First-principles data

With transition-state theory on r2SCAN+rVV10, we obtain for the reaction [C2H6N]* + Ru(EtCp)2 → EtCp* + [C2H6N]Ru(EtCp) (Ru(EtCp)2 = bis(ethylcyclopentadienyl)ruthenium) at a full inhibitor layer of (dimethylamino)trimethylsilane (bound by SiMe3(NMe2) → SiC3H9* + C2H6N*; 0.7 per nm²) on dehydrated a-SiO2 (1.4 free OH nm⁻², strained and exposed Si) (at a gas pressure of 10 Pa, in a 1.45 nm² simulation cell) (remark: not checked against measurements; a higher saddle may lie on the way; from a constrained structure, not a true saddle; one patch of a glass that a learned potential made; the slab has a lower form; with estimated vibrations) a log10 of the site-normalised net rate (s⁻¹) at 150 °C, parallel reactions not considered of -44.4, a log10 of the site-normalised net rate (s⁻¹) at 250 °C, parallel reactions not considered of -36.6 and a log10 of the site-normalised net rate (s⁻¹) at 350 °C, parallel reactions not considered of -31.2.
Calculations on (cyclopentadienyl)tris(dimethylamido)hafnium adsorbed on a full inhibitor layer of isopropanol (bound by iPrOH → C3H7O* + ½ H2; 3.4 per nm²), less one molecule per cell, on Cu(111) (clean surface) (surface cell area 1.48 nm²) with transition-state theory on r2SCAN+rVV10 (remark: not checked against measurements; with estimated vibrations) yield an Arrhenius Ea for molecular desorption at 250 °C of 0.99 eV, a log10 of the frequency factor for molecular desorption in s⁻¹ at 250 °C of 19.1, a log10 of the rate constant for non-dissociative desorption in s⁻¹ at 150 °C of 7.3, a log10 of the rate constant for non-dissociative desorption in s⁻¹ at 250 °C of 9.6 and a log10 of the rate constant for non-dissociative desorption in s⁻¹ at 350 °C of 11.1.
With transition-state theory on HSE06-D3(BJ)//r2SCAN+rVV10, we obtain for the reaction Mo(PhEt)2 → Mo(PhEt)* + PhEt (Mo(PhEt)2 = bis(ethylbenzene)molybdenum) on clean amorphous HfO2 (at a gas pressure of 10 Pa, in a 1.19 nm² simulation cell) (remark: r2SCAN+rVV10 missed its lab check on sticking probabilities; a higher saddle may lie on the way; a lower path may exist; an unconfirmed saddle; an upper limit; crowded by its periodic images; one patch of a glass that a learned potential made) an Arrhenius activation energy of the reaction from the adsorbed state at 250 °C of 1.95 eV and a lg(k/s⁻¹) for the reaction starting from the adsorbed state, 250 °C of -6.2.
Calculations on the reaction [C4H9S]* + Hf(MeCp)2Me(OMe) → Me* + [C4H9S]Hf(MeCp)2(OMe) (Hf(MeCp)2Me(OMe) = methoxo(methyl)bis(methylcyclopentadienyl)hafnium) at a full inhibitor layer of butanethiol (bound by BuSH → C4H9S* + ½ H2; 6.1 per nm²), less one molecule per cell, on bare W(110) (1.48 nm² cell) with optB88-vdW//r2SCAN+rVV10 (remark: not checked against measurements; from a constrained structure, not a true saddle; the reference layer relaxed to a lower form) yield a transition-state energy referenced to the reactants at infinite separation of 4.60 eV and an activation barrier from the adsorbed state of 5.56 eV.
Calculations on the reaction [C4H9O3P]H* + HfCl4 → [C4H9O3P]HfCl3* + HCl at a full inhibitor layer of butylphosphonic acid (bound by BuPO3H2 → PC4H10O3* + ½ H2; 4.8 per nm²) on Pt(111) (clean surface) (surface cell area 1.67 nm²) with r2SCAN+rVV10 (remark: not checked against measurements; from a constrained structure, not a true saddle) yield a transition-state energy referenced to the reactants at infinite separation of -0.22 eV and an activation barrier from the adsorbed state of 0.75 eV.
Calculations on an inhibitor layer of (dimethylamino)dimethyl(octyl)silane (bound by SiMe2(nOct)(NMe2) → SiC12H28N* + ½ H2) on clean (100)-oriented TiN surface (surface cell area 1.78 nm², 0.6 molecules nm⁻²) with r2SCAN+rVV10 (remark: this layer may not form) yield a fraction of the surface shadowed by the molecules' van der Waals spheres of 0.45, a D_max of the openings in the layer of 7.0 Å and a mean height of the topmost atoms of the molecules above the surface of 5.7 Å.
With transition-state theory on r2SCAN+rVV10, we obtain for the reaction MoO2Cl2 → MoO2Cl2* (between the inhibitors) at a full inhibitor layer of butanal (bound by butanal → C4H7O* + ½ H2; 6.1 per nm²), less one molecule per cell, on Co(0001) (clean surface) (at a gas pressure of 10 Pa, in a 1.47 nm² simulation cell) (remark: not checked against measurements; from a constrained structure, not a true saddle; the inhibitors move aside, over an unknown barrier; the product can fall back, so it assumes a further step that takes 1 s; the reference layer relaxed to a lower form; the top may be a constrained point on the way into the layer; with estimated vibrations) a log10 of the site-normalised net rate (s⁻¹) at 250 °C, parallel reactions not considered of -2.7, a log10 of the site-normalised net rate (s⁻¹) at 400 °C, parallel reactions not considered of -2.2 and a log10 of the site-normalised net rate (s⁻¹) at 550 °C, parallel reactions not considered of -2.4.
Calculations on the reaction Ru(tmm)(CO)3 → C7H5O3Ru* + H* (by C-H scission; Ru(tmm)(CO)3 = tricarbonyl(trimethylenemethane)ruthenium) at a full inhibitor layer of ethanol (bound by EtOH + OH* → C2H5O* + H2O; 5.7 per nm²) on Co native oxide surface model: wurtzite CoO(0001), 5.7 OH/nm², all bridging (at a gas pressure of 10 Pa, in a 1.40 nm² simulation cell) with transition-state theory on rev-vdW-DF2//r2SCAN+rVV10 (remark: not checked against measurements; an unconfirmed saddle; the inhibitors move aside, over an unknown barrier; this method nearly closes the oxide's gap; with estimated vibrations) yield an Arrhenius activation energy of the reaction from the adsorbed state at 250 °C of 2.80 eV, a lg(k/s⁻¹) for the reaction starting from the adsorbed state, 250 °C of -14.0 and a log10(forward TOF / s⁻¹) at 250 °C, without the back reaction of -26.7.
Calculations on methoxo(methyl)bis(methylcyclopentadienyl)hafnium adsorbed on NH2- and H-passivated Si(100)-(2×1) with one of each on every dimer and the NH2 groups lined up on a single side of the row (surface cell area 1.18 nm²) with transition-state theory on ωB97M-V//r2SCAN+rVV10 (remark: not checked against measurements; crowded by its periodic images) yield an Arrhenius Ea for molecular desorption at 250 °C of 0.81 eV, a log10 of the rate constant for non-dissociative desorption in s⁻¹ at 150 °C of 9.7, a log10 of the rate constant for non-dissociative desorption in s⁻¹ at 250 °C of 11.6 and a log10 of the rate constant for non-dissociative desorption in s⁻¹ at 350 °C of 12.9.
Calculations on the reaction Ru(EtCp)2 → C14H17Ru* + H* (by C-H scission; Ru(EtCp)2 = bis(ethylcyclopentadienyl)ruthenium) at a full inhibitor layer of butyl(dimethylamino)dimethylsilane (bound by SiMe2(nBu)(NMe2) → SiC8H20N* + ½ H2; 1.9 per nm²) on Ru(0001) (clean surface) (surface cell area 1.57 nm²) with r2SCAN+rVV10 (remark: an unconfirmed saddle; the inhibitors move aside, over an unknown barrier) yield an atoms-in-molecules (AIM) charge of the reacting Ru atom at the transition state of 0.12 e, an atoms-in-molecules (AIM) charge of the reacting C atom at the transition state of -0.23 e and an atoms-in-molecules (AIM) charge of the reacting H atom at the transition state of -0.04 e.
With r2SCAN+rVV10, we obtain for AlCl3 adsorbed on a full inhibitor layer of (dimethylamino)trimethylsilane (bound by SiMe3(NMe2) → SiC5H14N* + ½ H2; 2.0 per nm²) on Mo(110) (clean surface) (surface cell area 1.54 nm²) (remark: the inhibitors move aside, over an unknown barrier) a minimum Cl(molecule)–Mo(surface) distance of 2.59 Å, a minimum Al(molecule)–Mo(surface) distance of 2.68 Å, a precursor Al height relative to the top of the undisturbed layer (highest heavy atom) of -2.6 Å and a net charge of the adsorbed molecule by Bader charge analysis of -0.79 e.
Calculations on the reaction O-[C3H9Si]* + ZnEt2 → O-ZnEt* + [C3H9Si]Et (ZnEt2 = diethylzinc) at a full inhibitor layer of (dimethylamino)trimethylsilane (bound by SiMe3(NMe2) + H* → SiC3H9* + C2H7N; 2.7 per nm²), less one molecule per cell, on a-Al2O3 slab with 7.2 surface OH per nm² (at a gas pressure of 10 Pa, in a 1.11 nm² simulation cell) with transition-state theory on ωB97M-V//r2SCAN+rVV10 (remark: not checked against measurements; one patch of a glass that a learned potential made; the slab has a lower form; with estimated vibrations) yield a log10 of the site-normalised net rate (s⁻¹) at 150 °C, parallel reactions not considered of -16.8, a log10 of the site-normalised net rate (s⁻¹) at 250 °C, parallel reactions not considered of -13.1 and a log10 of the site-normalised net rate (s⁻¹) at 350 °C, parallel reactions not considered of -11.2.